Computed values

formula	space group	case	method	remark	result
orthorhombic Ge1 S6 Si2	Fdd2, No. 43	-	GAM	-	conduction-band effective mass 1.01 m₀
WO3	P4/nmm	-	DFT (PBEsol)	without LO-TO splitting	highest optical phonon frequency at Γ 1033 cm-1
hexagonal La1 Mg2 Zn3	P6/mmm, No. 191	-	DFT-LDA	-	formation energy from the elements -0.19 eV/atom
monoclinic Cd1 Pb1 S3 Se1 Sn2	Pm, No. 6	-	PET-OMAD-S (machine-learned potential)	-	bulk modulus K 46 GPa
cubic Al4 Cr1	Im-3m, No. 229	-	SCAN	-	cell volume per atom 18.0 Å³/atom
rhombohedral Al4 Bi1 Ga3 P6	R3m, No. 160	-	DFT (PBEsol)	-	N(E) within ~0.4 eV of EF 0.108 states/eV per atom; arithmetic mean of the Voigt and Reuss shear moduli 31.17 GPa; Young's modulus (Voigt–Reuss–Hill average) 82.31 GPa; elastic modulus C11 125.1 GPa; elastic modulus C12 48.44 GPa; elastic modulus C13 50.01 GPa
TaVMo2	Cmmm	-	DFT (PBEsol)	-	cell volume per atom 15.2 Å³/atom
cubic Co1 Ga1 Sc1 Zn1	F-43m, No. 216	-	LAK	-	cell volume per atom 15.0 Å³/atom
cubic Al3 In1 N4	P-43m, No. 215	-	r2SCAN+D4	-	static dielectric constant 8.9
monoclinic S2 Se4 Ti1 Zr2	C2/m, No. 12	+2.25% (010) biaxial strain	DFT-LDA	-	N(E) within ~0.2 eV of EF 0.125 states/eV per atom
tetragonal Au1 Cu1 Pt1 Ti1	I-4m2, No. 119	-	SG4	-	formation energy from the elements -0.50 eV/atom
rhombohedral Se5 Sn1 Sr4	R-3m, No. 166	-	r2SCAN meta-GGA	-	direction-averaged hole mass mh (harmonic mean) 2.502 m₀
trigonal Cd1 Li1 Na1 O2	P3m1, No. 156	-	HSE06 hybrid DFT	-	calculated minimum direct band gap 2.465 eV
tetragonal Cd1 La2 O2	I4/mmm, No. 139	-	DFT (PBEsol)	-	ρ 6.335 g cm⁻³; mean nearest-neighbor separation 2.612 Å; lattice parameter a 4.136 Å; cell parameter along the c axis 12.94 Å; average of the 22 shortest interatomic distances from the Cd site 3.852 Å
tetragonal Al4 Fe1 Pd3	P4/mmm, No. 123	-	r2SCAN meta-GGA	-	formation energy from the elements -0.71 eV/atom
trigonal Cd1 Mg3 O6 Zn2	P3m1, No. 156	-	SevenNet-l3i5 (machine-learned potential)	-	arithmetic mean of the Voigt and Reuss shear moduli 35.69 GPa; Young's modulus (Voigt–Reuss–Hill average) 96.94 GPa; elastic modulus C11 166.1 GPa; elastic modulus C12 91.44 GPa; elastic modulus C13 86.37 GPa; elastic modulus C33 163.5 GPa